{"compound": "mercury zinc selenide (HgZn2Se3)", "space_group": "Cc", "method": "r2SCAN", "lattice thermal conductivity along a at 300 K by the Boltzmann equation in r2SCAN [W/(m K)]": 1.67, "lattice thermal conductivity along b at 300 K by the Boltzmann equation in r2SCAN [W/(m K)]": 1.36, "lattice thermal conductivity along c at 300 K by the Boltzmann equation in r2SCAN [W/(m K)]": 1.76, "free path beyond which half of the heat is carried at 300 K by the Boltzmann equation in r2SCAN [nm]": 55.7, "mean lattice thermal conductivity with one isotope of each element at 300 K by the Boltzmann equation in r2SCAN [W/(m K)]": 1.60, "share of the heat-carrying phonons' scattering that is by four-phonon collisions at 300 K by the Boltzmann equation in r2SCAN [%]": 23.5}
{"compound": "ordered Mg2Ge0.5Si0.5", "space_group": "R-3m", "method": "r2SCAN+rVV10", "lattice thermal conductivity along a at 300 K by the Boltzmann equation in r2SCAN [W/(m K)]": 7.39, "lattice thermal conductivity along b at 300 K by the Boltzmann equation in r2SCAN [W/(m K)]": 7.39, "lattice thermal conductivity along c at 300 K by the Boltzmann equation in r2SCAN [W/(m K)]": 6.61, "free path beyond which half of the heat is carried at 300 K by the Boltzmann equation in r2SCAN [nm]": 25.6, "mean lattice thermal conductivity with one isotope of each element at 300 K by the Boltzmann equation in r2SCAN [W/(m K)]": 7.48, "share of the heat-carrying phonons' scattering that is by four-phonon collisions at 300 K by the Boltzmann equation in r2SCAN [%]": 5.4}
{"compound": "AlSiCN", "space_group": "P3m1", "method": "r2SCAN", "lattice thermal conductivity along a at 300 K by the Boltzmann equation in r2SCAN [W/(m K)]": 335.00, "lattice thermal conductivity along b at 300 K by the Boltzmann equation in r2SCAN [W/(m K)]": 335.00, "lattice thermal conductivity along c at 300 K by the Boltzmann equation in r2SCAN [W/(m K)]": 231.94, "free path beyond which half of the heat is carried at 300 K by the Boltzmann equation in r2SCAN [nm]": 465.2, "mean lattice thermal conductivity with one isotope of each element at 300 K by the Boltzmann equation in r2SCAN [W/(m K)]": 308.47, "share of the heat-carrying phonons' scattering that is by four-phonon collisions at 300 K by the Boltzmann equation in r2SCAN [%]": 2.0}
{"compound": "indium hafnium oxide (In2HfO5)", "space_group": "Pnma", "method": "r2SCAN", "lattice thermal conductivity along a at 300 K by the Boltzmann equation in r2SCAN [W/(m K)]": 2.80, "lattice thermal conductivity along b at 300 K by the Boltzmann equation in r2SCAN [W/(m K)]": 2.78, "lattice thermal conductivity along c at 300 K by the Boltzmann equation in r2SCAN [W/(m K)]": 2.17, "free path beyond which half of the heat is carried at 300 K by the Boltzmann equation in r2SCAN [nm]": 15.7, "mean lattice thermal conductivity with one isotope of each element at 300 K by the Boltzmann equation in r2SCAN [W/(m K)]": 2.59, "share of the heat-carrying phonons' scattering that is by four-phonon collisions at 300 K by the Boltzmann equation in r2SCAN [%]": 11.0}
{"compound": "calcium zirconium sulfide (Ca6ZrS8)", "space_group": "Fm-3m", "method": "r2SCAN", "lattice thermal conductivity along a at 300 K by the Boltzmann equation in r2SCAN [W/(m K)]": 5.92, "lattice thermal conductivity along b at 300 K by the Boltzmann equation in r2SCAN [W/(m K)]": 5.92, "lattice thermal conductivity along c at 300 K by the Boltzmann equation in r2SCAN [W/(m K)]": 5.92, "free path beyond which half of the heat is carried at 300 K by the Boltzmann equation in r2SCAN [nm]": 33.9, "mean lattice thermal conductivity with one isotope of each element at 300 K by the Boltzmann equation in r2SCAN [W/(m K)]": 6.03, "share of the heat-carrying phonons' scattering that is by four-phonon collisions at 300 K by the Boltzmann equation in r2SCAN [%]": 7.0}
{"compound": "tetradymite-type Sb2Te2Se", "space_group": "R-3m", "method": "r2SCAN+rVV10", "lattice thermal conductivity along a at 300 K by the Boltzmann equation in r2SCAN [W/(m K)]": 2.54, "lattice thermal conductivity along b at 300 K by the Boltzmann equation in r2SCAN [W/(m K)]": 2.54, "lattice thermal conductivity along c at 300 K by the Boltzmann equation in r2SCAN [W/(m K)]": 0.68, "free path beyond which half of the heat is carried at 300 K by the Boltzmann equation in r2SCAN [nm]": 21.0, "mean lattice thermal conductivity with one isotope of each element at 300 K by the Boltzmann equation in r2SCAN [W/(m K)]": 1.93, "share of the heat-carrying phonons' scattering that is by four-phonon collisions at 300 K by the Boltzmann equation in r2SCAN [%]": 9.5}
{"compound": "AgAlTe2", "space_group": "I-42d", "method": "r2SCAN", "lattice thermal conductivity along a at 300 K by the Boltzmann equation in r2SCAN [W/(m K)]": 1.66, "lattice thermal conductivity along b at 300 K by the Boltzmann equation in r2SCAN [W/(m K)]": 1.66, "lattice thermal conductivity along c at 300 K by the Boltzmann equation in r2SCAN [W/(m K)]": 1.58, "free path beyond which half of the heat is carried at 300 K by the Boltzmann equation in r2SCAN [nm]": 69.3, "mean lattice thermal conductivity with one isotope of each element at 300 K by the Boltzmann equation in r2SCAN [W/(m K)]": 1.64, "share of the heat-carrying phonons' scattering that is by four-phonon collisions at 300 K by the Boltzmann equation in r2SCAN [%]": 23.6}
{"compound": "In2GeS", "space_group": "I-42d", "method": "r2SCAN+rVV10", "lattice thermal conductivity along a at 300 K by the Boltzmann equation in r2SCAN [W/(m K)]": 8.62, "lattice thermal conductivity along b at 300 K by the Boltzmann equation in r2SCAN [W/(m K)]": 8.62, "lattice thermal conductivity along c at 300 K by the Boltzmann equation in r2SCAN [W/(m K)]": 7.99, "free path beyond which half of the heat is carried at 300 K by the Boltzmann equation in r2SCAN [nm]": 117.1, "mean lattice thermal conductivity with one isotope of each element at 300 K by the Boltzmann equation in r2SCAN [W/(m K)]": 8.52, "share of the heat-carrying phonons' scattering that is by four-phonon collisions at 300 K by the Boltzmann equation in r2SCAN [%]": 23.1}